antipolar orthorhombic (Pbca) Hf0.5Zr0.5O2 with Ga on 6.25% of the cation sites and P on 6.25% of the cation sites, stress-free, one quasi-random Hf14Zr14Ga2P2O64 cell | HSE06 on r2SCAN+rVV10 geometries (remark: not checked against measurements) | highest occupied electronic level measured from that of the polar Pca2_1 structure, with energies lined up at the anions: 0.16 eV | ΔE<sub>CBM</sub> vs polar Pca21 phase (anion alignment): -0.22 eV
Hf<sub>0.5</sub>Zr<sub>0.5</sub>O<sub>2</sub> in the monoclinic P21/c phase, Sc substituting on 3.12% of cation sites and F on 1.56% of anion sites, fully relaxed, single Zr<sub>16</sub>Hf<sub>15</sub>ScO<sub>63</sub>F SQS | HSE06 on r2SCAN+rVV10 geometries (remark: not checked against measurements) | highest occupied electronic level measured from that of the polar Pca2_1 structure, with energies lined up at the anions: 0.01 eV | ΔE<sub>CBM</sub> vs polar Pca21 phase (anion alignment): -0.27 eV